Relaxed structures from a DFT study of Cu on Zn's site at the Zn core of the 30° Shockley partial in ZnS (F-43m)

They can include metastable forms and reference structures, such as a clean host or a free molecule. Learned potentials proposed many of the starting structures, and made any amorphous part.

The defect in the dipole's cell (CuS288Zn287, charge -1), relaxed in r2SCAN:
576
Lattice="20.4859 -18.6917 0.9476 19.2474 18.6917 -1.1336 0 0 15.2456" pbc="T T T"
Zn 12.665 9.673 -0.458
Zn 25.906 9.767 -0.527
S 12.692 12.034 -0.459
S 25.898 12.074 -0.488
S 21.556 5.833 -0.362
Zn 17.108 6.576 -0.361
Zn 23.735 6.638 -0.422
S 17.101 8.92 -0.397
S 23.716 8.956 -0.441
Zn 19.302 9.707 -0.393
S 19.316 12.042 -0.375
Zn 14.91 12.795 -0.388
Zn 21.521 12.845 -0.403
Zn 21.613 3.504 -0.276
S 21.552 15.173 -0.338
Zn 17.181 15.937 -0.302
S 24.028 -0.402 -0.073
Zn 19.608 0.381 -0.088
Zn 26.153 0.439 -0.104
Zn 12.994 0.325 -0.021
S 22.01 -3.502 0.092
Zn 17.567 -2.735 0.093
Zn 24.192 -2.749 0.115
S 15.393 -3.518 0.167
S 28.751 -3.448 0.221
Zn 28.73 -5.839 0.31
S 13.269 -6.651 0.355
Zn 11.039 -2.731 0.387
Zn 30.988 -2.782 0.541
Zn 8.861 -5.836 0.553
S 8.84 -3.54 0.638
S 35.442 -3.549 0.627
Zn 4.518 -2.705 0.742
S 4.581 -0.375 0.849
S 31.179 -0.404 0.809
S 37.771 -0.416 0.758
Zn 35.607 0.387 0.803
Zn 2.422 0.416 0.914
Zn 9.139 0.308 0.964
S 35.748 2.709 0.983
Zn 4.83 3.523 1.095
Zn 31.474 3.606 1.114
S 9.325 2.676 1.222
S 31.449 5.896 1.184
Zn 29.255 0.627 1.318
S 29.257 2.871 1.349
Zn 7.113 6.592 1.255
S 11.561 5.761 1.417
Zn 27.025 6.691 1.356
S 27.014 8.992 1.368
Zn 24.814 12.871 1.428
Zn 11.572 3.37 1.466
S 24.856 5.857 1.481
Zn 13.764 6.541 1.496
Zn 20.432 6.606 1.542
S 13.777 8.903 1.455
S 20.414 8.937 1.512
Zn 15.983 9.678 1.506
Zn 22.609 9.738 1.47
S 16.009 12.026 1.518
S 22.612 12.061 1.495
Zn 18.219 12.815 1.534
S 16.119 2.707 1.61
S 22.738 2.717 1.639
Zn 18.301 3.482 1.636
Zn 24.887 3.543 1.558
S 18.243 5.821 1.551
S 18.262 15.153 1.598
Zn 20.477 15.962 1.577
S 20.734 -0.4 1.832
S 27.327 -0.387 1.831
Zn 16.315 0.369 1.821
Zn 22.893 0.39 1.814
S 14.168 -0.412 1.889
S 23.082 -15.945 2.025
Zn 18.767 -5.856 2.049
S 18.685 -3.506 2.008
S 25.359 -3.492 2.04
Zn 20.864 -2.742 1.979
Zn 18.712 -15.155 2.057
S 18.767 -12.839 2.124
S 25.371 -12.826 2.118
Zn 20.974 -11.999 2.103
S 20.971 -9.704 2.093
Zn 16.613 -8.951 2.125
Zn 23.143 -8.964 2.128
S 16.562 -6.62 2.147
S 23.183 -6.606 2.087
Zn 25.374 -5.856 2.127
Zn 27.561 -2.76 2.088
Zn 14.266 -2.734 2.067
Zn 14.42 -12.032 2.206
S 27.622 -9.736 2.194
S 29.85 -6.613 2.233
S 14.393 -9.729 2.252
Zn 29.832 -8.989 2.284
Zn 12.168 -5.869 2.267
S 12.126 -3.581 2.257
Zn 9.976 -8.93 2.391
S 9.956 -6.63 2.442
Zn 32.072 -5.89 2.389
S 32.112 -3.524 2.449
Zn 34.353 -2.774 2.535
S 5.58 -3.506 2.634
Zn 7.797 -2.692 2.564
S 7.833 -0.387 2.748
S 34.483 -0.427 2.698
Zn 32.355 0.428 2.737
Zn 38.88 0.399 2.672
S 1.315 -0.393 2.812
Zn 5.705 0.41 2.76
Zn 34.703 3.531 2.897
S 5.929 2.748 3.001
S 32.485 2.735 3.003
Zn 8.198 3.437 3.113
Zn 30.355 6.683 3.103
S 8.219 5.809 3.168
Zn 28.12 3.641 3.267
S 28.144 5.926 3.251
Zn 10.443 6.542 3.305
S 10.456 8.917 3.256
Zn 25.906 9.767 3.284
S 25.898 12.074 3.323
S 12.764 2.668 3.414
S 14.91 5.803 3.414
S 21.556 5.832 3.45
Zn 23.735 6.638 3.389
S 17.101 8.92 3.415
S 23.715 8.956 3.37
Zn 12.666 9.673 3.353
Zn 19.302 9.707 3.418
S 12.692 12.034 3.352
S 19.316 12.043 3.436
Zn 14.91 12.795 3.424
Zn 21.521 12.845 3.408
S 26.01 2.745 3.469
Zn 14.952 3.45 3.494
Zn 21.613 3.504 3.535
Zn 17.108 6.577 3.45
S 21.552 15.173 3.473
Zn 17.181 15.937 3.51
S 19.442 2.714 3.555
S 10.931 -0.538 3.697
S 17.445 -0.399 3.743
S 24.026 -0.405 3.738
Zn 19.608 0.381 3.722
Zn 26.151 0.438 3.707
Zn 12.993 0.325 3.79
Zn 21.998 -15.159 3.935
S 22.005 -3.505 3.902
Zn 17.562 -2.733 3.899
Zn 24.193 -2.75 3.924
S 19.78 -15.964 3.957
S 22.062 -12.832 4.004
Zn 24.272 -12.052 4.024
Zn 17.694 -12.038 4.029
S 24.306 -9.709 4.038
Zn 19.907 -8.959 3.986
S 19.859 -6.614 3.994
S 26.525 -6.595 4.046
Zn 22.049 -5.855 3.978
Zn 15.453 -5.839 4.044
S 15.39 -3.517 3.979
S 28.751 -3.447 4.032
S 15.483 -12.847 4.106
S 17.686 -9.72 4.062
Zn 26.511 -8.961 4.092
Zn 28.731 -5.838 4.121
Zn 13.296 -8.953 4.159
S 13.267 -6.65 4.167
Zn 11.038 -2.73 4.197
S 11.08 -9.709 4.285
Zn 8.86 -5.835 4.363
S 8.839 -3.54 4.449
S 35.442 -3.548 4.439
Zn 30.988 -2.781 4.352
Zn 4.518 -2.705 4.553
S 31.179 -0.402 4.62
S 37.771 -0.415 4.57
Zn 35.607 0.386 4.614
S 4.582 -0.375 4.66
Zn 2.422 0.413 4.726
Zn 9.138 0.308 4.776
S 35.747 2.711 4.795
Zn 4.832 3.519 4.907
Zn 31.474 3.606 4.925
S 9.325 2.676 5.034
S 31.45 5.897 4.994
Zn 29.254 0.627 5.129
Zn 7.117 6.591 5.067
S 29.256 2.871 5.161
S 11.561 5.761 5.228
Zn 27.024 6.691 5.167
S 27.013 8.992 5.18
Zn 24.814 12.871 5.24
Zn 11.572 3.37 5.277
S 24.855 5.857 5.292
Zn 13.764 6.542 5.308
S 13.777 8.903 5.266
S 20.414 8.937 5.323
Zn 15.983 9.679 5.317
Zn 22.608 9.738 5.281
S 16.009 12.027 5.33
S 22.611 12.062 5.306
Zn 18.219 12.815 5.346
S 16.119 2.707 5.421
Zn 18.301 3.482 5.447
Zn 24.886 3.542 5.369
S 18.243 5.821 5.363
Zn 20.432 6.606 5.353
S 18.262 15.153 5.409
Zn 20.477 15.962 5.388
S 22.738 2.716 5.45
S 20.733 -0.402 5.643
S 27.326 -0.387 5.642
Zn 16.314 0.371 5.633
Zn 22.893 0.389 5.626
S 14.167 -0.411 5.7
S 23.083 -15.946 5.839
S 18.686 -3.507 5.817
Zn 20.868 -2.74 5.794
Zn 18.712 -15.164 5.869
S 18.764 -12.84 5.938
S 25.374 -12.829 5.931
Zn 20.976 -12.045 5.909
S 20.984 -9.715 5.934
Zn 23.187 -8.951 5.935
S 23.183 -6.602 5.901
Zn 25.383 -5.853 5.939
Zn 18.749 -5.843 5.89
S 25.357 -3.492 5.851
Zn 27.561 -2.759 5.899
Zn 14.263 -2.732 5.879
Zn 14.42 -12.034 6.02
S 27.624 -9.737 6.007
Zn 16.597 -8.937 5.966
S 16.556 -6.616 5.958
S 29.85 -6.613 6.044
S 14.394 -9.729 6.06
Zn 29.835 -8.989 6.097
Zn 12.165 -5.867 6.078
S 12.124 -3.58 6.068
Zn 9.975 -8.93 6.203
Zn 32.073 -5.889 6.201
S 9.955 -6.63 6.253
S 32.112 -3.524 6.261
Zn 34.353 -2.773 6.347
S 5.579 -3.506 6.446
Zn 7.796 -2.692 6.375
S 34.483 -0.426 6.509
Zn 32.355 0.428 6.549
Zn 38.88 0.398 6.484
S 1.315 -0.393 6.623
S 7.833 -0.387 6.56
Zn 5.705 0.409 6.572
Zn 34.703 3.529 6.711
S 5.929 2.747 6.814
S 32.484 2.736 6.815
Zn 8.199 3.436 6.925
Zn 30.355 6.683 6.915
S 8.22 5.808 6.981
Zn 28.12 3.641 7.079
S 28.145 5.926 7.062
Zn 10.444 6.542 7.117
S 10.457 8.917 7.068
Zn 25.905 9.767 7.095
S 25.897 12.075 7.134
S 12.764 2.668 7.225
S 14.91 5.803 7.225
Zn 23.734 6.638 7.201
S 17.101 8.92 7.226
S 23.715 8.956 7.181
Zn 12.667 9.673 7.164
Zn 19.302 9.707 7.23
S 12.692 12.034 7.164
S 19.316 12.043 7.248
Zn 14.91 12.796 7.235
Zn 21.521 12.845 7.219
S 26.01 2.745 7.28
Zn 14.952 3.451 7.305
Zn 21.613 3.504 7.347
S 21.556 5.832 7.261
Zn 17.107 6.577 7.262
S 21.552 15.173 7.284
Zn 17.181 15.937 7.322
S 19.442 2.713 7.367
S 10.931 -0.538 7.509
S 24.025 -0.405 7.549
Zn 19.608 0.381 7.535
Zn 26.151 0.438 7.519
S 17.446 -0.401 7.553
Zn 12.993 0.326 7.602
Zn 21.999 -15.162 7.748
S 22.006 -3.504 7.715
Zn 17.561 -2.733 7.715
Zn 24.195 -2.748 7.739
S 19.78 -15.963 7.77
S 22.062 -12.829 7.817
Zn 24.277 -12.055 7.836
S 24.303 -9.709 7.849
Zn 19.887 -8.944 7.84
S 19.859 -6.609 7.81
Zn 22.055 -5.849 7.802
S 15.39 -3.516 7.79
S 28.75 -3.447 7.844
S 15.481 -12.847 7.919
Zn 17.691 -12.045 7.852
S 17.681 -9.723 7.878
Zn 26.514 -8.961 7.904
S 26.524 -6.595 7.859
Zn 15.446 -5.835 7.867
Zn 28.732 -5.838 7.933
Zn 13.296 -8.952 7.975
S 13.265 -6.65 7.978
Zn 11.037 -2.729 8.01
S 11.081 -9.709 8.095
Zn 8.859 -5.835 8.176
S 35.442 -3.548 8.25
Zn 30.988 -2.781 8.164
S 8.839 -3.54 8.261
Zn 4.518 -2.705 8.365
S 31.18 -0.402 8.432
S 37.771 -0.415 8.381
Zn 35.607 0.387 8.427
S 4.582 -0.375 8.472
Zn 2.422 0.413 8.538
Zn 9.138 0.308 8.588
S 35.747 2.712 8.607
Zn 4.832 3.52 8.719
Zn 31.474 3.606 8.738
S 9.325 2.676 8.846
S 31.449 5.898 8.806
Zn 29.255 0.627 8.941
Zn 7.117 6.591 8.878
S 29.256 2.872 8.972
S 11.561 5.761 9.04
Zn 27.024 6.691 8.979
S 27.013 8.992 8.99
Zn 11.572 3.37 9.089
S 24.855 5.857 9.103
Zn 13.764 6.542 9.12
S 13.777 8.903 9.078
S 20.414 8.937 9.135
Zn 15.984 9.679 9.129
Zn 22.608 9.738 9.093
S 16.009 12.027 9.141
S 22.611 12.061 9.118
Zn 24.814 12.871 9.052
S 16.119 2.707 9.232
Zn 24.886 3.542 9.181
S 18.243 5.821 9.174
Zn 20.432 6.606 9.165
Zn 18.219 12.815 9.157
S 18.262 15.153 9.221
Zn 20.477 15.962 9.2
S 22.738 2.716 9.261
Zn 18.301 3.482 9.259
Zn 16.314 0.37 9.444
Zn 22.894 0.389 9.439
S 14.167 -0.411 9.511
S 20.733 -0.401 9.455
S 27.326 -0.386 9.453
S 23.083 -15.946 9.649
S 18.687 -3.507 9.628
Zn 20.868 -2.739 9.613
Zn 18.713 -15.164 9.685
S 25.374 -12.828 9.743
Zn 20.976 -12.044 9.731
S 20.984 -9.714 9.744
S 23.183 -6.602 9.717
Zn 18.75 -5.842 9.724
S 25.357 -3.492 9.664
Zn 27.561 -2.759 9.712
Zn 14.263 -2.732 9.694
S 18.764 -12.84 9.753
Zn 14.42 -12.034 9.838
S 27.624 -9.736 9.818
Zn 23.187 -8.951 9.756
Zn 16.597 -8.937 9.799
S 16.556 -6.616 9.77
Zn 25.383 -5.853 9.755
S 14.393 -9.729 9.872
Zn 29.835 -8.988 9.908
S 29.85 -6.613 9.856
Zn 12.164 -5.867 9.893
S 12.124 -3.58 9.879
Zn 9.974 -8.93 10.015
Zn 32.073 -5.889 10.012
S 9.955 -6.63 10.064
S 32.112 -3.524 10.072
Zn 34.353 -2.774 10.158
Zn 7.796 -2.692 10.187
S 5.579 -3.506 10.258
S 34.483 -0.427 10.321
Zn 38.88 0.399 10.296
S 1.316 -0.393 10.435
S 7.833 -0.387 10.372
Zn 5.704 0.41 10.384
Zn 32.356 0.429 10.361
Zn 34.703 3.532 10.525
S 5.929 2.747 10.626
S 32.485 2.735 10.626
Zn 8.198 3.437 10.736
Zn 30.355 6.684 10.728
S 8.219 5.809 10.792
Zn 28.12 3.641 10.891
S 28.144 5.926 10.873
Zn 10.442 6.542 10.929
S 10.455 8.917 10.88
Zn 25.906 9.767 10.907
S 25.898 12.074 10.946
S 12.764 2.668 11.037
S 14.91 5.803 11.037
Zn 23.735 6.638 11.012
S 17.101 8.92 11.038
S 23.715 8.956 10.993
Zn 12.666 9.673 10.976
Zn 19.302 9.707 11.041
S 12.692 12.034 10.975
Zn 14.91 12.795 11.046
Zn 21.521 12.845 11.031
S 26.01 2.745 11.092
Zn 14.952 3.45 11.117
S 21.556 5.832 11.072
Zn 17.108 6.577 11.073
S 19.316 12.042 11.059
S 21.552 15.173 11.096
Zn 17.181 15.937 11.133
S 19.442 2.714 11.178
Zn 21.613 3.504 11.159
S 10.931 -0.538 11.32
Zn 19.608 0.381 11.348
Zn 26.151 0.438 11.331
S 17.445 -0.4 11.364
S 24.026 -0.404 11.361
Zn 12.993 0.326 11.415
S 22.006 -3.504 11.528
Zn 17.562 -2.732 11.531
S 19.78 -15.964 11.583
Zn 21.999 -15.158 11.56
S 22.061 -12.832 11.629
Zn 24.271 -12.05 11.647
S 19.859 -6.612 11.626
Zn 22.049 -5.853 11.625
S 15.39 -3.517 11.601
Zn 24.193 -2.749 11.553
S 15.482 -12.847 11.732
Zn 17.694 -12.038 11.675
S 17.685 -9.72 11.694
S 24.305 -9.708 11.661
Zn 19.905 -8.956 11.694
Zn 26.51 -8.961 11.715
S 26.525 -6.595 11.671
Zn 15.452 -5.838 11.689
Zn 28.732 -5.838 11.744
S 28.751 -3.447 11.655
Zn 13.296 -8.952 11.791
S 13.266 -6.649 11.789
Zn 11.038 -2.73 11.823
S 11.08 -9.709 11.905
Zn 8.86 -5.835 11.988
Zn 30.989 -2.781 11.975
S 8.839 -3.54 12.072
S 35.442 -3.549 12.061
Zn 4.518 -2.705 12.177
S 31.179 -0.403 12.242
S 37.771 -0.416 12.193
Zn 35.608 0.387 12.238
S 4.581 -0.375 12.284
Zn 2.422 0.416 12.35
Zn 9.139 0.308 12.4
S 35.748 2.71 12.418
Zn 4.83 3.523 12.53
Zn 31.474 3.607 12.55
S 31.449 5.897 12.617
S 9.325 2.676 12.657
Zn 7.113 6.592 12.69
Zn 29.255 0.628 12.752
S 29.256 2.872 12.783
Zn 27.025 6.692 12.791
S 27.014 8.992 12.802
Zn 11.572 3.37 12.9
S 11.561 5.761 12.852
S 24.856 5.857 12.915
Zn 13.764 6.541 12.931
S 13.777 8.903 12.889
S 20.414 8.937 12.946
Zn 15.983 9.678 12.94
Zn 22.609 9.738 12.904
S 22.612 12.061 12.929
Zn 24.815 12.871 12.863
S 16.119 2.707 13.044
Zn 24.887 3.543 12.993
S 18.243 5.821 12.986
Zn 20.432 6.606 12.976
S 16.009 12.026 12.952
Zn 18.219 12.815 12.968
S 18.262 15.152 13.032
Zn 20.477 15.962 13.011
S 22.739 2.717 13.073
Zn 18.302 3.482 13.07
S 14.168 -0.412 13.323
S 20.734 -0.4 13.266
S 27.327 -0.386 13.265
Zn 16.315 0.369 13.256
Zn 22.894 0.39 13.251
S 18.686 -3.506 13.437
Zn 20.865 -2.74 13.427
S 23.082 -15.945 13.462
Zn 18.713 -15.154 13.497
Zn 20.972 -11.999 13.539
S 23.182 -6.605 13.53
S 25.359 -3.492 13.475
Zn 27.561 -2.76 13.523
Zn 14.267 -2.734 13.506
S 18.767 -12.838 13.568
S 25.371 -12.826 13.555
S 20.971 -9.705 13.584
S 27.622 -9.736 13.63
Zn 23.143 -8.962 13.563
Zn 16.617 -8.948 13.641
S 16.561 -6.619 13.581
Zn 18.768 -5.852 13.567
Zn 25.373 -5.856 13.566
Zn 14.421 -12.031 13.653
S 14.392 -9.729 13.681
Zn 29.832 -8.989 13.72
S 29.85 -6.613 13.667
Zn 12.167 -5.869 13.705
S 12.126 -3.581 13.691
Zn 9.977 -8.93 13.827
Zn 32.072 -5.89 13.824
S 9.956 -6.63 13.876
S 32.112 -3.524 13.883
Zn 34.353 -2.774 13.97
Zn 7.796 -2.692 13.999
S 5.58 -3.506 14.069
S 34.483 -0.427 14.132
Zn 38.88 0.4 14.107
S 1.315 -0.394 14.247
S 7.833 -0.387 14.183
Zn 5.705 0.411 14.195
Zn 32.355 0.427 14.172
Zn 34.702 3.531 14.334
S 5.928 2.748 14.436
S 32.483 2.732 14.438
Zn 8.198 3.438 14.548
Zn 30.356 6.684 14.538
S 8.218 5.809 14.603
Zn 28.121 3.642 14.702
S 28.145 5.926 14.685
Zn 10.442 6.542 14.74
S 10.455 8.917 14.69
S 12.764 2.668 14.848
S 14.91 5.803 14.848
S 26.011 2.746 14.903
Zn 14.952 3.45 14.928
S 19.442 2.714 14.989
S 10.931 -0.539 15.131
S 17.446 -0.4 15.176
S 19.78 -15.964 15.393
Zn 21.996 -15.149 15.37
S 22.056 -12.825 15.439
S 19.861 -6.643 15.431
Zn 22.01 -5.863 15.425
S 15.481 -12.853 15.542
Zn 17.689 -11.999 15.477
Zn 24.263 -12.045 15.458
S 17.714 -9.714 15.502
S 24.297 -9.705 15.472
Zn 26.5 -8.962 15.526
Cu 19.881 -8.943 15.46
S 26.525 -6.595 15.481
Zn 15.457 -5.842 15.489
Zn 13.301 -8.956 15.598
S 11.081 -9.709 15.718
